Computed values

formula & case & theory & remark & result \\
\hline
amorphous In-Zn-O with In:Zn = 5:1 & In atom (bonded to 5 O; 2.85 Å from the defect) at interstitial H (charge +1; as a hydroxyl; nearest metals In at 2.5 Å, In at 2.7 Å, In at 2.8 Å, In at 2.8 Å and In at 2.9 Å) & HSE06 on r2SCAN geometries & such values missed their lab check, which had only other elements; a learned potential made the glass & quadrupole coupling C_Q of ¹¹⁵In 270 MHz \\
the reaction CH3NCH* → CH3N* + CH* on Si-terminated CoSi2(111) precovered with 13.5 Si per nm² & 1.12 nm² cell & harmonic transition-state theory on rev-vdW-DF2 & this method missed its lab check on clean surfaces' barriers; the surface itself rearranges & log10 of the forward rate constant in s⁻¹ (200 °C) 0.3; log10 of the forward rate constant in s⁻¹ (300 °C) 2.5; log10 of the forward rate constant in s⁻¹ (400 °C) 4.1; log10 of the backward rate constant in s⁻¹ (300 °C, per site at unit coverages) -4.7 \\
Si(100)-(2×1), with one H on each dimer atom & band of the antisymmetric C-H stretch of CH2 bonded to two C (mixed with the antisymmetric C-H stretch of CH2 bonded to C and Si; one mode per cell) at the reacting site after the step Si-H* + Si(nPr)(OMe)3 → Si-Si(nPr)(OMe)2* + MeOH, 1.2 nm² cell & PBEsol & the product may have lower forms & harmonic wavenumber 2955 cm-1 \\
am-Al$_2$O$_3$ with a surface OH concentration of 7.2 per nm² & surface O atom (bonded to H and 2 Al, and to Mg of the adsorbate; donating an H bond to O; 1.3 Å below the adsorbate-free surface's top heavy atom) beside intact adsorbed MgCp2, 0.90 nm⁻² coverage & r2SCAN+rVV10 & one small patch, and a learned potential made the glass; the surface is metastable, as it has a lower form; partly dissociated, with a bond stretched by over 18%; a bond of the surface opens & bond length O-H 0.99 Å; shortest bond length O-Al 1.88 Å; longest bond length O-Al 1.93 Å; bond length O-Mg (to the adsorbate) 2.19 Å; hydrogen-bond length from H to its acceptor (donated to O) 1.83 Å \\
the gas-phase ligand exchange WO2Cl2 + AlH3 → WH(O)2Cl + AlH2Cl & - & CCSD(T)//ωB97X-D3(BJ) & not checked against measurements; its basis overbinds saddles with such heavy atoms, so the barrier is probably too low & transition-state enthalpy at 298 K (relative to the separated reactants, singlet path, step 2 of 2) -85.7 kJ/mol \\
gaseous IrO(OH)2 & name: dihydroxooxoiridium & ωB97M-V without VV10//ωB97X-D3(BJ) & not checked against measurements & mean static electronic polarizability 7.41 Å³ \\
amorphous In-Zn-O with In:Zn = 1:3 & O atom (neighbours Zn at 1.87 Å (which has 4 O), Zn at 1.96 Å (4 O), In at 2.03 Å (5 O)), defect-free, melt-quenched sample 3, broadened by 1 eV, energy scale aligned to the experimental peak of ZnO & LAK with a full core hole on r2SCAN geometries & not checked against measurements; a learned potential made the glass & peak cross-section of the O K-edge absorption (1st of 3 peaks) 0.78 Mb; peak cross-section of the O K-edge absorption (2nd of 3 peaks) 0.70 Mb; peak cross-section of the O K-edge absorption (3rd of 3 peaks) 0.49 Mb \\
m-hafnium dioxide & H$_{i}$–Al$_{Hf}$ complex, defect charge of -2 & r2SCAN & such values missed their lab check, which had only other elements; the frozen core may make Hf's shifts 10 to 20% too large & initial-state Hf 4f binding-energy shift from the perfect crystal (one atom 1.9 Å from the defect's centre) -0.47 eV; initial-state Hf 4f binding-energy shift from the perfect crystal (one atom 2.1 Å from the defect's centre) -0.55 eV; initial-state Hf 4f binding-energy shift from the perfect crystal (one atom 3.8 Å from the defect's centre) -0.43 eV; initial-state Hf 4f binding-energy shift from the perfect crystal (one atom 4.2 Å from the defect's centre) -0.65 eV \\